Calculated properties

amorphous SiO$_2$ surface at a coverage of 4.1 OH per nm², Br atom (in AlBr; bonded to Al) of the adsorbed product of the step O-H* + O-AlBr2* → (O)2AlBr* + HBr (earlier: AlBr3 monomer binds at O-H and loses Br as HBr), coverage 0.69 per nm² | PBEsol ΔSCF on r2SCAN+rVV10 geometries (remark: not checked against measurements; one small patch, and a learned potential made the glass; the surface is metastable, as it has a lower form; the product may have lower forms) | Br 3d5/2 binding energy minus that of Br bonded to Al in gaseous AlBr$_3$: -1.29 eV
fluorinated m-HfO$_2$(001) with 7.6 bridging F/nm², S atom (bonded to 2 H, and to Hf of the surface; donating an H bond to O) of intact adsorbed H2S, coverage 0.95 per nm² | r2SCAN+rVV10 (remark: one of several forms of this termination; the surface is metastable, as it has a lower form) | minimum bond distance r$_{min}$(S–H): 1.35 Å | maximum S–H bond length: 1.36 Å | distance from adsorbate S to the bonded surface Hf atom: 2.79 Å | length of the hydrogen bond donated to oxygen, measured between H and the acceptor: 1.98 Å | height h above the top non-H atom of the adsorbate-free slab: 1.5 Å